Relaxed structures from a DFT study of interstitial Li near the interface of amorphous HfO2 on amorphous In3GaZn2O8

They can include metastable forms and reference structures, such as a clean host or a free molecule. Learned potentials proposed many of the starting structures, and made any amorphous part.

A periodic cell (Ga10Hf40In30LiO160Zn20, net moment 1 μB), relaxed in HSE06:
261
Lattice="11 0 0 0 11 0 0 0 26.6804" pbc="T T T"
O 4.319 5.765 0.302
Li 7.199 6.81 0.272
In 1.699 9.308 0.264
O 4.938 0.045 0.514
Ga 0.814 4.089 0.729
O 3.442 8.297 0.69
In 9.617 1.852 0.94
O 10.512 5.455 0.895
Zn 4.916 1.881 1.129
O 0.33 7.872 1.153
O 7.041 5.186 1.297
O 7.479 9.739 1.476
O 8.727 7.377 1.629
In 9.709 9.447 1.75
O 0.513 2.681 1.944
O 1.937 5.086 1.922
O 0.742 10.271 1.911
In 4.665 9.59 1.958
In 3.661 6.537 2.064
Zn 7.208 0.49 2.25
In 8.831 5.295 2.312
In 1.716 1.042 2.398
Zn 5.921 4.145 2.391
Ga 0.712 6.465 2.358
O 9.256 0.436 2.478
O 3.477 2.183 2.493
Zn 7.13 8.115 2.505
O 6.325 2.27 2.55
O 9.083 3.241 2.775
O 5.245 7.732 2.865
O 3.064 10.457 3.069
O 2.103 7.349 3.224
Zn 2.995 3.891 3.292
O 4.606 5.066 3.414
O 5.766 10.698 3.502
O 10.507 5.898 3.629
In 1.518 9.205 3.761
Zn 4.293 0.92 3.872
O 10.28 9.098 3.88
Zn 7.699 2.477 3.984
In 10.921 3.51 4.009
O 0.634 1.343 4.303
O 7.886 5.673 4.252
In 9.905 0.129 4.531
O 7.325 8.205 4.526
In 5.657 6.559 4.691
In 9.298 7.359 4.681
O 1.817 4.007 4.78
O 7.971 0.716 4.944
In 6.61 9.96 5.31
O 3.462 1.331 5.516
O 7.022 3.134 5.715
O 9.76 3.72 5.677
O 3.775 6.889 5.708
O 1.815 9.227 5.804
Ga 8.057 4.691 5.878
In 1.516 1.17 6.27
In 2.558 5.246 6.265
O 4.728 9.687 6.327
O 6.323 5.6 6.37
O 10.65 0.05 6.522
O 9.828 7.942 6.572
Ga 3.334 8.451 6.572
Ga 4.235 0.388 6.916
Zn 5.482 3.578 6.913
In 7.605 1.427 6.962
Zn 0.273 9.175 6.997
O 7.428 10.34 7.189
O 5.548 1.552 7.412
O 3.825 4.267 7.522
O 8.777 5.312 7.496
O 0.977 5.526 7.512
In 10.542 3.977 7.695
O 2.711 0.282 7.91
O 0.836 2.267 7.939
Ga 9.121 7.041 7.975
O 9.06 2.304 8.084
Zn 6.345 6.056 8.209
O 2.849 8.091 8.316
In 10.292 0.575 8.577
O 6.316 4.079 8.817
O 7.513 7.564 8.765
O 0.465 9.758 8.878
Zn 1.458 6.724 9.007
In 7.016 9.669 9.094
O 10.391 7.02 9.308
Zn 5.404 1.314 9.427
Zn 2.114 1.94 9.379
In 2.607 9.794 9.538
In 4.293 4.463 9.575
O 4.991 10.384 9.585
O 7.275 1.235 9.724
O 9.027 10.037 9.741
In 8.003 3.354 9.758
O 10.017 4.232 9.812
O 3.974 2.452 9.9
O 5.258 6.409 9.855
O 2.644 5.65 10.267
Ga 10.489 8.798 10.277
O 10.414 1.194 10.529
O 2.303 0.45 10.749
O 1.307 8.024 10.732
Ga 9.785 5.902 10.798
In 6.993 7.059 11.007
In 3.757 7.192 11.123
O 1.638 2.963 11.201
O 7.993 5.268 11.177
O 6.629 9.075 11.167
In 8.51 0.574 11.252
O 9.151 7.661 11.345
Ga 5.146 10.126 11.549
In 10.597 3.025 11.588
O 3.55 9.149 11.567
O 8.497 2.697 11.772
Zn 0.747 0.38 11.856
In 3.554 1.916 11.934
O 4.035 4.064 12.115
In 2.022 4.782 12.121
O 10.793 9.685 12.102
O 5.417 0.882 12.227
O 10.862 5.229 12.184
O 5.385 6.753 12.551
In 1.313 8.319 12.801
Zn 8.044 4.209 12.91
O 8.056 10.697 13.03
In 9.115 8.797 13.099
O 10.824 1.521 13.162
O 2.583 6.59 13.193
Ga 4.968 5.098 13.272
O 2.615 1.004 13.569
O 5.202 9.857 13.674
O 6.387 4.098 13.799
O 10.691 7.491 13.88
O 1.234 3.937 13.966
Zn 5.867 8.05 13.978
O 7.724 7.737 14.102
Hf 6.365 0.414 14.208
Zn 3.375 10.365 14.329
O 9.19 4.604 14.426
Hf 10.971 5.581 14.385
Zn 9.792 0.741 14.698
Hf 1.194 2.035 14.688
O 2.229 8.768 14.671
O 4.321 5.298 15.013
O 5.218 1.926 15.094
Hf 3.139 6.99 15.347
O 8.083 0.449 15.389
O 0.497 10.96 15.393
Zn 8.293 6.708 15.568
O 10.447 2.447 15.665
O 4.895 7.976 15.671
Hf 5.829 3.894 15.77
O 1.488 5.92 15.833
O 2.475 2.379 16.227
O 5.872 10.762 16.178
O 10.01 5.948 16.268
O 3.128 10.719 16.286
O 7.49 2.804 16.385
Hf 9.258 3.865 16.445
O 6.966 5.44 16.391
Hf 1.379 9.737 16.661
Hf 4.353 1.207 16.841
O 7.651 7.933 17.062
Hf 5.825 8.933 17.194
Hf 7.798 0.917 17.313
O 4.675 3.395 17.343
O 2.512 7.829 17.28
O 10.812 8.291 17.375
O 0.151 4.113 17.602
Hf 0.655 6.418 17.654
O 9.484 10.682 17.662
Hf 2.03 3.313 17.907
O 9.263 2.078 18.232
O 8.638 4.645 18.233
O 5.957 1.269 18.314
Hf 9.054 8.806 18.334
Hf 7.088 6.021 18.351
O 5.322 7.389 18.422
O 4.509 9.895 18.519
O 7.236 10.023 18.513
O 1.307 10.665 18.467
O 3.377 1.884 18.669
O 2.2 5.181 18.708
O 0.914 2.127 19.113
Hf 10.505 0.561 19.215
O 5.987 4.816 19.342
Hf 5.255 2.992 19.431
Hf 10.069 3.669 19.432
Hf 3.616 8.145 19.355
O 10.699 5.87 19.508
O 8.371 7.181 19.489
O 1.504 7.711 19.735
O 10.03 9.483 19.995
Hf 5.917 10.694 20.024
Hf 2.521 0.665 20.075
O 6.844 2.443 20.496
Hf 1.546 5.771 20.627
O 3.636 6.582 20.648
O 4.538 1.039 20.707
O 9.854 1.928 20.684
O 2.742 9.697 20.721
O 8.751 4.491 20.755
O 5.112 9.031 20.898
O 0.662 0.175 20.989
O 0.509 3.982 21.025
O 4.301 3.681 21.129
Hf 9.323 6.338 21.133
Hf 0.73 9.069 21.176
O 7.355 10.653 21.368
O 2.321 1.911 21.7
O 0.13 6.968 21.879
Hf 7.504 3.469 21.988
Hf 0.338 2.124 22.066
O 8.055 7.604 22.07
Hf 4.422 5.485 22.19
O 6.432 5.185 22.382
O 2.286 5.623 22.52
Hf 4.17 2.149 22.631
Hf 3.947 9.111 22.579
Hf 8.245 9.515 22.626
O 1.997 8.547 22.805
O 10.258 9.382 22.785
O 4.215 0.025 23.078
O 8.87 5.375 23.112
O 6.222 2.329 23.245
O 8.95 2.585 23.224
O 4.873 7.329 23.252
O 4.087 4.064 23.619
O 0.596 0.672 23.704
O 0.477 3.228 23.799
Hf 7.265 6.594 23.773
Hf 1.371 6.86 23.792
O 7.297 8.662 24.221
O 8.65 10.895 24.217
O 3.237 1.851 24.522
Hf 9.784 4.15 24.487
Hf 7.573 1.649 24.637
Hf 10.537 10.241 24.674
O 3.83 9.17 24.781
O 6.165 0.168 24.943
O 10.938 5.898 24.875
O 2.833 6.304 25.013
O 5.834 5.812 25.058
Hf 4.126 0.107 25.203
O 0.591 8.47 25.233
Hf 1.206 1.841 25.277
O 8.07 3.485 25.396
O 8.399 6.426 25.512
Hf 3.794 4.345 25.571
Hf 4.531 7.395 25.589
Hf 7.304 9.852 26.05
O 2.319 0.194 26.238
O 10.806 0.574 26.183
O 10.599 3.134 26.193
O 9.319 9.16 26.21
O 2.142 3.497 26.267
Zn 6.676 4.434 26.252
Hf 10.087 7.126 26.3
O 5.172 3.144 26.392
O 6.073 8.312 26.543
O 7.937 0.983 26.62

A periodic cell (Ga20Hf80In60LiO320Zn40, charge +1), relaxed in HSE06:
521
Lattice="11 11 0 -11 11 0 0 0 26.6804" pbc="T T T"
O 4.326 5.773 0.332
In -9.258 9.268 0.253
In 1.685 9.259 0.258
O 4.348 16.792 0.322
Li -3.813 17.815 0.276
O -5.943 11.021 0.519
O 5.061 11.04 0.528
O -7.524 8.291 0.719
O 3.447 8.289 0.713
Ga 0.826 15.093 0.733
Ga 0.817 4.082 0.762
O -0.498 5.402 0.927
In -1.37 12.834 0.943
O -0.485 16.444 0.899
In -1.363 1.84 0.956
O 0.399 7.79 1.115
Zn -5.936 12.864 1.129
Zn 5.045 12.903 1.108
O 0.349 18.854 1.154
O -3.936 16.18 1.319
O -3.967 5.31 1.428
Zn -4.105 7.384 1.412
O -3.581 9.696 1.469
O 7.498 9.726 1.517
O -2.153 7.366 1.564
O -2.254 18.372 1.635
In -1.276 20.446 1.749
In -1.407 9.407 1.793
O 0.605 2.603 1.927
In 4.715 9.558 1.93
O -10.247 10.245 1.895
O 0.674 10.221 1.894
In -9.076 11.97 1.938
O 0.581 13.618 1.901
O 1.936 16.084 1.941
O 1.936 5.072 1.971
In -6.13 9.525 1.961
In 1.858 11.964 1.964
In 3.649 6.531 2.095
In 3.664 17.535 2.101
Zn -3.781 11.419 2.344
Zn 7.223 11.475 2.287
In -2.134 16.28 2.322
In -2.107 5.283 2.363
Ga 0.723 6.468 2.401
O 3.541 13.162 2.429
Zn -5.057 15.144 2.42
Zn 5.935 15.148 2.448
Ga 0.729 17.475 2.382
Zn 7.148 8.082 2.508
O -1.769 11.429 2.478
O 9.27 11.429 2.485
O -7.429 13.17 2.454
O -4.567 13.282 2.527
O 6.424 13.3 2.535
O -1.834 3.22 2.774
O -5.618 7.631 2.756
O -1.838 14.228 2.774
O 5.263 7.708 2.884
O -7.863 10.424 2.928
O 3.06 10.442 2.947
O 2.111 18.372 3.246
Zn 3.015 3.833 3.276
O 2.111 7.376 3.253
Zn 3.014 14.836 3.263
O 4.614 5.049 3.431
O 4.596 16.049 3.44
O 5.746 10.701 3.506
O -5.229 10.707 3.568
O -0.494 16.939 3.634
O -0.517 6.001 3.661
In 1.486 9.253 3.698
In 1.56 20.271 3.702
Zn 4.209 11.87 3.842
O -0.773 9.12 3.888
Zn -6.782 11.853 3.87
O -0.704 20.1 3.87
In -0.003 3.337 4.01
Zn -3.242 13.475 3.984
Zn 7.769 13.463 3.985
In -0.01 14.389 3.997
O -3.118 5.631 4.246
O -3.105 16.671 4.241
O 0.657 1.276 4.322
O 0.652 12.303 4.295
O 7.344 8.205 4.528
In -1.075 11.148 4.523
In 9.932 11.112 4.527
In 5.663 6.547 4.694
In -5.248 6.588 4.669
In -1.788 7.402 4.676
In -1.684 18.366 4.672
O 1.841 3.993 4.761
O 1.845 15.003 4.752
O -3.742 8.106 4.877
O -3.008 11.713 4.948
O 7.991 11.678 4.93
In -4.382 9.944 5.343
In 6.605 9.957 5.293
O -7.542 12.313 5.525
O 3.463 12.308 5.508
O -1.209 3.677 5.639
O -1.211 14.695 5.636
O 3.771 6.889 5.689
O 1.811 9.291 5.74
O -3.957 14.141 5.699
O 7.062 14.091 5.699
O 3.813 17.91 5.672
O -9.171 9.288 5.754
Ga -2.924 4.659 5.861
Ga -2.91 15.685 5.856
In 2.561 5.237 6.248
In 1.517 12.116 6.248
In 2.599 16.257 6.224
O -6.275 9.706 6.338
O 4.723 9.681 6.294
In -9.486 12.099 6.266
O -4.697 5.513 6.354
O -4.653 16.61 6.363
Ga -7.662 8.465 6.53
Ga 3.308 8.465 6.516
O -0.365 11.03 6.522
O 10.625 11.011 6.533
O -1.118 7.908 6.557
O -1.151 18.932 6.559
Ga -6.757 11.399 6.935
Ga 4.242 11.379 6.912
Zn -5.495 14.588 6.908
Zn 5.499 14.581 6.886
Zn 0.287 9.165 6.981
In -3.388 12.441 6.961
In 7.612 12.403 6.956
Zn 0.299 20.158 6.985
O 7.412 10.322 7.172
O -3.566 10.373 7.21
O 5.556 12.546 7.393
O -5.444 12.572 7.406
O 3.85 4.291 7.505
O -2.2 5.294 7.46
O 0.992 5.487 7.507
O 3.826 15.253 7.499
O -2.182 16.305 7.457
O 1.007 16.512 7.472
In -0.449 3.947 7.672
In -0.43 14.963 7.666
O 0.837 2.232 7.923
Ga -1.859 7.025 7.947
O -8.284 11.268 7.922
O 2.716 11.254 7.898
O 0.846 13.242 7.913
Ga -1.866 18.032 7.961
O -1.935 2.288 8.068
O -1.923 13.311 8.064
Zn -4.644 6.042 8.176
O 2.794 8.099 8.246
Zn -4.662 17.063 8.204
O 2.81 19.097 8.257
In -0.71 11.571 8.568
In 10.297 11.563 8.577
O -3.472 7.542 8.736
O 7.526 7.554 8.747
O -4.67 15.092 8.806
O 6.324 15.064 8.809
O 0.455 9.755 8.864
O 0.468 20.749 8.867
Zn 1.458 6.71 8.991
Zn 1.467 17.707 8.98
In -3.976 9.643 9.087
In 7.021 9.659 9.086
O -0.602 7.005 9.295
O -0.595 18.011 9.292
Zn -5.578 12.319 9.431
Zn 5.411 12.31 9.415
Zn -8.882 12.919 9.368
Zn 2.117 12.924 9.361
In -8.399 9.77 9.538
In 2.596 9.77 9.53
In 4.297 4.462 9.568
O -5.979 10.388 9.57
O 5.005 10.376 9.563
In 4.296 15.455 9.55
In -2.992 3.341 9.749
O -1.98 10.038 9.738
O 9.029 10.028 9.726
O 7.284 12.219 9.706
O -3.709 12.276 9.723
O -0.982 4.216 9.793
O -5.739 6.403 9.831
In -2.981 14.364 9.751
O -0.969 15.231 9.791
O 5.256 6.415 9.852
O -7.023 13.45 9.884
O 3.976 13.444 9.882
O 2.649 16.645 10.248
O 2.647 5.649 10.255
Ga -0.515 8.792 10.263
Ga -0.506 19.79 10.266
O -0.586 1.182 10.527
O -0.584 12.192 10.517
O 1.314 8.032 10.713
O -8.694 11.435 10.746
O 2.303 11.438 10.734
O 1.315 19.025 10.716
Ga -1.214 5.889 10.781
Ga -1.207 16.895 10.784
In -4.007 7.038 10.99
In 6.996 7.051 11.006
In 3.768 18.168 11.134
O 1.639 2.952 11.187
O -3.002 5.253 11.166
In 3.759 7.173 11.152
O -4.366 9.055 11.156
O 6.638 9.069 11.157
In -2.489 11.583 11.248
In 8.51 11.563 11.248
O 1.643 13.955 11.183
O -3 16.262 11.164
O -1.849 7.65 11.325
O -1.843 18.653 11.329
O -7.431 9.136 11.528
O 3.562 9.143 11.539
Ga -5.842 10.118 11.537
Ga 5.153 10.121 11.535
In -0.403 3.014 11.582
In -0.395 14.02 11.583
O -2.504 2.687 11.761
Zn 0.747 11.373 11.845
O -2.488 13.704 11.77
Zn -10.249 11.375 11.859
In -7.447 12.909 11.923
In 3.554 12.909 11.919
O 4.039 4.063 12.101
In 2.02 4.771 12.11
O -0.214 9.679 12.085
O 4.039 15.059 12.103
In 2.026 15.773 12.108
O -0.207 20.678 12.089
O -0.138 5.216 12.167
O -5.584 11.876 12.213
O 5.418 11.874 12.213
O -0.134 16.221 12.171
O -5.602 6.74 12.545
O 5.398 6.746 12.554
In 1.304 8.314 12.789
In 1.311 19.308 12.789
Zn -2.961 4.195 12.904
Zn -2.958 15.204 12.909
O -2.954 10.695 13.018
O 8.056 10.689 13.027
In -1.895 8.792 13.079
In -1.884 19.789 13.09
O -0.177 1.515 13.162
O 2.591 6.59 13.164
O -0.173 12.51 13.157
O 2.595 17.587 13.166
Ga 4.967 5.09 13.272
Ga 4.967 16.087 13.271
O -8.386 12.004 13.565
O 2.618 12.002 13.56
O -5.801 9.854 13.669
O 5.202 9.855 13.672
O -4.614 15.091 13.798
O 6.385 15.087 13.8
O -0.315 7.481 13.857
O -0.309 18.479 13.864
O 1.232 3.932 13.956
Zn -5.137 8.045 13.978
Zn 5.869 8.049 13.986
O 1.233 14.929 13.951
O -3.278 7.742 14.102
O 7.727 7.732 14.099
Hf -4.641 11.413 14.207
Hf 6.361 11.413 14.209
Zn -7.629 10.366 14.332
Zn 3.373 10.364 14.328
O -1.81 4.589 14.416
Hf -0.037 5.573 14.373
O -1.814 15.596 14.424
Hf -0.034 16.569 14.376
Hf 1.193 2.032 14.689
O 2.228 8.765 14.652
Zn -1.209 11.741 14.702
Zn 9.792 11.736 14.705
Hf 1.196 13.028 14.684
O 2.231 19.765 14.651
O 4.314 5.3 15.007
O 4.317 16.3 15.007
O -5.79 12.926 15.096
O 5.212 12.924 15.097
Hf 3.132 6.997 15.345
Hf 3.131 17.996 15.345
O -10.503 10.956 15.397
O 0.496 10.959 15.395
O -2.923 11.457 15.384
O 8.077 11.454 15.388
Zn -2.714 6.72 15.574
Zn -2.713 17.713 15.575
O -0.552 2.446 15.669
O -6.11 7.978 15.674
O 4.89 7.978 15.676
O -0.55 13.452 15.66
O 1.48 5.919 15.819
Hf -5.177 14.899 15.772
Hf 5.822 14.898 15.774
O 1.482 16.912 15.819
O -5.131 10.768 16.186
O 5.87 10.767 16.187
O -8.531 13.381 16.233
O 2.467 13.376 16.232
O -0.997 5.95 16.253
O -7.876 10.718 16.291
O 3.126 10.716 16.286
O -0.995 16.948 16.26
Hf -1.746 3.866 16.439
O -4.045 5.448 16.389
O -3.517 13.81 16.388
O 7.484 13.809 16.391
Hf -1.745 14.862 16.446
O -4.049 16.449 16.395
Hf -9.625 9.741 16.679
Hf 1.376 9.74 16.671
Hf -6.655 12.214 16.845
Hf 4.346 12.212 16.846
O -3.36 7.94 17.069
O 7.642 7.939 17.068
Hf -5.188 8.936 17.201
Hf 5.814 8.937 17.202
O 2.491 7.83 17.268
Hf -3.215 11.921 17.312
Hf 7.786 11.921 17.316
O -6.327 14.398 17.347
O 4.665 14.395 17.344
O 2.484 18.829 17.263
O -0.201 8.294 17.38
O -0.202 19.294 17.384
O 0.14 4.121 17.601
Hf 0.646 6.421 17.643
O 0.142 15.121 17.605
Hf 0.646 17.42 17.64
O -1.531 10.691 17.666
O 9.472 10.692 17.672
Hf 2.017 3.321 17.912
Hf 2.024 14.32 17.909
O -1.751 2.085 18.247
O -2.363 4.66 18.223
O -1.743 13.091 18.227
O -2.368 15.659 18.232
Hf -1.956 8.814 18.343
O -5.055 12.274 18.325
O 5.948 12.274 18.326
Hf -1.956 19.816 18.343
Hf -3.918 6.026 18.352
O -5.689 7.395 18.434
O 5.311 7.396 18.435
Hf -3.921 17.027 18.357
O -6.502 9.899 18.532
O 4.498 9.902 18.53
O -3.777 10.028 18.524
O 7.223 10.027 18.523
O -9.708 10.68 18.479
O 1.297 10.675 18.472
O 2.187 5.189 18.714
O -7.634 12.897 18.68
O 3.37 12.893 18.68
O 2.186 16.19 18.711
O 0.9 2.142 19.128
O 0.907 13.139 19.122
Hf -0.512 0.575 19.23
Hf -0.505 11.573 19.215
O -5.02 15.82 19.35
O 5.982 15.814 19.335
Hf -0.946 3.685 19.435
Hf -7.371 8.152 19.398
Hf 3.62 8.157 19.385
Hf -5.757 14.001 19.44
Hf 5.245 14 19.445
Hf -0.943 14.687 19.434
O -0.307 5.886 19.51
O -2.645 7.194 19.498
O -0.306 16.892 19.512
O -2.649 18.196 19.502
O 1.509 7.73 19.751
O 1.518 18.735 19.762
O -0.976 9.495 19.997
Hf -5.101 10.702 20.029
Hf 5.902 10.704 20.031
O -0.977 20.495 20.001
Hf -8.499 11.686 20.087
Hf 2.506 11.679 20.085
O 6.827 13.445 20.517
O -4.164 13.453 20.501
Hf 1.536 5.79 20.635
Hf 1.537 16.787 20.63
O -1.164 1.953 20.708
O -2.277 4.506 20.741
O 3.631 6.582 20.665
O 2.727 9.719 20.744
O -6.478 12.047 20.726
O 4.521 12.041 20.728
O -1.162 12.944 20.682
O 3.635 17.564 20.66
O -8.277 9.727 20.753
O -2.26 15.517 20.76
O -5.927 9.036 20.913
O 5.085 9.036 20.913
O 0.493 4.003 21.035
O -10.357 11.199 21.004
O 0.644 11.193 20.996
O 0.495 14.995 21.034
Hf -1.689 6.347 21.136
Hf -1.691 17.365 21.14
Hf 0.717 9.082 21.189
O -6.695 14.694 21.154
O 4.304 14.692 21.155
Hf 0.713 20.089 21.191
O -3.678 10.643 21.389
O 7.332 10.657 21.381
O -8.692 12.935 21.716
O 2.308 12.924 21.715
O 0.119 6.984 21.886
O 0.116 17.992 21.886
Hf -3.515 14.496 21.985
Hf 7.487 14.492 21.999
Hf 0.325 2.161 22.075
O -2.955 7.605 22.095
Hf 0.322 13.139 22.06
O -2.954 18.632 22.099
Hf 4.401 5.495 22.216
Hf 4.399 16.493 22.229
O -4.585 5.216 22.395
O -4.585 16.215 22.402
O 2.27 5.634 22.538
O 2.263 16.639 22.534
Hf 3.924 9.133 22.599
Hf -7.093 9.157 22.598
Hf -2.778 9.515 22.649
Hf 4.158 13.15 22.649
Hf -6.844 13.158 22.649
Hf 8.213 9.545 22.666
O 1.983 8.558 22.822
O -0.76 9.398 22.793
O 1.967 19.577 22.832
O -0.772 20.408 22.805
O -2.133 5.372 23.084
O 4.215 11.03 23.12
O -6.783 11.052 23.122
O -2.143 16.396 23.119
O -4.79 13.357 23.247
O -2.061 13.61 23.221
O -2.111 2.628 23.288
O -6.217 7.386 23.281
O 4.843 7.362 23.29
O 6.195 13.363 23.268
O 4.066 4.066 23.647
O 4.037 15.052 23.639
O 0.595 0.685 23.723
O 0.608 11.679 23.719
O 0.421 3.256 23.82
Hf -3.724 6.589 23.802
Hf 1.357 6.869 23.817
O 0.462 14.243 23.805
Hf -3.743 17.614 23.79
Hf 1.362 17.875 23.803
O -2.364 10.908 24.223
O -3.703 8.649 24.262
O 7.267 8.682 24.263
O 8.625 10.931 24.254
O -7.807 12.84 24.544
Hf -1.235 15.177 24.493
Hf -1.283 4.223 24.554
Hf -3.43 12.672 24.623
O 3.214 12.819 24.558
Hf -0.476 10.252 24.678
Hf 7.537 12.712 24.683
Hf -0.489 21.262 24.687
O 3.763 9.202 24.848
O -0.054 5.917 24.918
O -7.252 9.23 24.86
O -4.848 11.196 24.927
O -0.076 16.922 24.883
O -5.238 5.816 24.998
O 2.832 6.32 25.038
O 6.143 11.2 24.95
O 5.827 5.834 25.083
O 2.807 17.321 25.05
O 0.592 8.513 25.234
Hf 1.167 1.907 25.258
Hf -6.86 11.147 25.259
Hf 4.135 11.119 25.258
Hf 1.191 12.896 25.26
O 0.592 19.505 25.256
O -2.937 14.502 25.399
O -2.959 3.513 25.496
O -2.578 6.247 25.486
O -2.609 17.43 25.526
Hf 3.798 4.364 25.598
Hf -6.505 7.409 25.581
Hf 4.519 7.412 25.612
Hf 3.853 15.356 25.603
Hf -3.701 9.903 26.076
Hf 7.285 9.892 26.086
O -0.144 0.572 26.201
O -0.409 3.127 26.216
O -1.698 9.164 26.216
O -0.143 11.582 26.187
O -0.405 14.144 26.196
O -1.693 20.173 26.23
O 2.139 3.525 26.279
Zn -4.239 4.697 26.304
O 2.164 14.523 26.269
Zn -4.324 15.448 26.268
Hf -0.92 18.132 26.322
Hf -0.973 7.12 26.362
O -5.817 14.138 26.382
O 5.265 14.202 26.407
O -8.606 11.325 26.506
O 2.389 11.295 26.516
O -4.95 8.312 26.555
O 6.051 8.34 26.598
O -3.034 11.988 26.592
O 7.946 11.971 26.651
